amorphous HfO2 with 6.7 OH groups/nm², Cl atom (bonded to Hf of the surface; accepting an H bond from O) of reacted SOCl2 (split into ClO2S (with O from the slab, on Hf) and Cl (on Hf)), areal coverage of 0.84 per square nanometer / r²SCAN ΔSCF on r²SCAN+rVV10 geometries (remark: not checked against measurements; one small patch, and a learned potential made the glass; other products may be lower) / Cl 2p3/2 binding energy shift relative to Cl bonded to S in gas-phase SOCl2: -4.47 eV / Cl 2p3/2 initial-state shift vs. S-bound Cl in SOCl2(g): -3.20 eV / final-state effect on the Cl 2p3/2 core-electron binding energy shift from Cl bonded to S in gaseous SOCl2: -1.27 eV
clean Ru(0001), Cl atom (bonded to 3 Ru of the surface; one of 4 alike) of reacted SnCl4 (split into Sn (on Ru) and 4 × Cl (on Ru)), areal coverage of 0.99 per square nanometer / r²SCAN ΔSCF on r²SCAN+rVV10 geometries (remark: not checked against measurements; other products may be lower) / Cl 2p3/2 binding energy shift relative to Cl bonded to Sn in gas-phase SnCl4 (work function of the adsorbate-free surface added): -2.43 eV / Cl 2p3/2 binding-energy shift excluding final-state relaxation, relative to Cl bound to Sn in gaseous SnCl4 and aligned to the vacuum level by adding the adsorbate-free work function: 0.59 eV / final-state contribution to the Cl 2p3/2 core-level shift relative to Cl bonded to Sn in gas-phase SnCl4, with the work function of the adsorbate-free surface added: -3.02 eV
Ir(111)-(2×2) with 0.25 ML of O in fcc sites, Cl atom (bonded to Si) of intact adsorbed SiHCl3, areal coverage of 0.98 per square nanometer / RPBE ΔSCF on r²SCAN+rVV10 geometries (remark: not checked against measurements; partly dissociated, with a bond stretched by over 18%; at best metastable, as a reacted form is lower) / Cl 2p3/2 binding energy shift relative to Cl bonded to Si in gas-phase SiHCl3 (work function of the adsorbate-free surface added): -3.12 eV
amorphous SiO2 with 4.1 Si-CH3 per nm², Cl atom (in Cl3Zr; bonded to Zr; one of 3 alike) of reacted ZrCl4 (split into Cl3Zr (on O) and Cl (on Si)), coverage 0.69 per nm² / PBEsol ΔSCF on r²SCAN+rVV10 geometries (remark: not checked against measurements; one small patch, and a learned potential made the glass; other products may be lower) / Cl 2p3/2 binding energy shift relative to Cl bonded to Zr in gas-phase ZrCl4: -1.49 eV
0.5 ML O(3-fold hollow)/Mo(110)-(2×1), Cl atom (bonded to Al, and to 2 Mo of the surface) of intact adsorbed AlMe2Cl, areal coverage of 0.89 per square nanometer / RPBE ΔSCF on r²SCAN+rVV10 geometries (remark: not checked against measurements; at best metastable, as a reacted form is lower) / core-level Cl 2p3/2 binding-energy shift (relative to Cl bonded to Al in gaseous AlMe2Cl, after adding the adsorbate-free surface's work function): -1.20 eV
clean RuAl(110) surface, Cl atom (bonded to W) of intact adsorbed WCl5, areal coverage of 1.00 per square nanometer / r²SCAN ΔSCF on r²SCAN+rVV10 geometries (remark: not checked against measurements; at best metastable, as a reacted form is lower; a charge-transfer final state, so the main line may lie higher; may include a change of magnetic state) / Cl 2p3/2 binding energy shift relative to Cl bonded to H in gas-phase HCl (work function of the adsorbate-free surface added): -5.27 eV / final-state contribution to the Cl 2p3/2 core-level shift relative to Cl bonded to H in gas-phase HCl, with the work function of the adsorbate-free surface added: -3.91 eV
bare Si(100), with buckled dimers (p(2×2)), Cl atom (bonded to Si of the surface) of reacted BCl3 (split into BCl2 (on Si) and Cl (on Si)), coverage 0.85 per nm² / PBEsol ΔSCF on r²SCAN+rVV10 geometries (remark: not checked against measurements; other products may be lower) / Cl 2p3/2 binding energy shift relative to Cl bonded to B in gas-phase BCl3: -2.91 eV
hydroxyl-terminated α-Al2O3(0001) at a bridging OH coverage of 15.3 nm⁻², Cl atom (in Cl2HSi; bonded to Si; accepting an H bond from O; one of 2 alike) of the adsorbed product of the step O-H* + SiHCl3 → O-SiHCl2* + HCl, areal coverage of 0.73 per square nanometer / PBEsol ΔSCF on r²SCAN+rVV10 geometries (remark: not checked against measurements; the product may have lower forms) / Cl 2p3/2 binding energy shift relative to Cl bonded to Si in gas-phase SiHCl3: -2.51 eV